Simulation summary

Compound & Symmetry & System & Theory & Result \\
\hline
ScGe3 & Cmcm & neutral B interstitial, 32-atom cell & r²SCAN & average DOS within approximately ±0.4 eV of the Fermi level 0.268 states/eV per atom \\
Zr4N & Pm-3m & neutral Zr vacancy (12-fold site), 40-atom cell & r²SCAN+SOC & average DOS within approximately ±0.4 eV of the Fermi level 0.800 states/eV per atom \\
MgPt$_{5}$P & P4/mmm & As$_{P}$ center, 1 in 4 & HISS & average DOS within approximately ±0.4 eV of the Fermi level 0.281 states/eV per atom \\
B2 AlRh & - & substitutional Bi on the Al site, substitution level 1/16 & r²SCAN+rVV10 & average DOS within approximately ±0.4 eV of the Fermi level 0.467 states/eV per atom \\
ordered Hf$_{0.25}$Ti$_{1.75}$ZnN & P-3m1 & middle pair & OFR2 & average DOS within approximately ±0.4 eV of the Fermi level 0.505 states/eV per atom \\
Ti4TaRu3Al2 & P4mm & - & BEEF-vdW & average DOS within approximately ±0.4 eV of the Fermi level 0.928 states/eV per atom \\
orthorhombic MnAl$_{6}$ & - & Cu$_{Mn}$ center, 1 in 4 & BEEF-vdW & average DOS within approximately ±0.4 eV of the Fermi level 0.366 states/eV per atom \\
Mg$_{2}$NiAl$_{3}$ & P6$_{3}$/mmc & - & PBEsol & average DOS within approximately ±0.4 eV of the Fermi level 0.324 states/eV per atom \\
Sr$_{8}$Cu$_{7}$Pd & P-6m2 & far pair & r²SCAN & average DOS within approximately ±0.4 eV of the Fermi level 0.568 states/eV per atom \\
Hf3MoC3N & Amm2 & - & vdW-DF-cx & average DOS within approximately ±0.4 eV of the Fermi level 0.327 states/eV per atom \\
ordered Hf$_{0.5}$Ti$_{1.5}$N$_{2}$Se & Cm & - & r²SCAN & average DOS within approximately ±0.4 eV of the Fermi level 0.098 states/eV per atom; formation energy referenced to the P-3m1 phases of Ti$_{2}$N$_{2}$Se and Hf$_{2}$N$_{2}$Se 18.66 meV per atom \\
Hf$_{3}$S$_{3}$Se$_{2}$Te & P3m1 & As$_{Te}$ center, 1 in 4 & rVV10 & average DOS within approximately ±0.4 eV of the Fermi level 0.160 states/eV per atom \\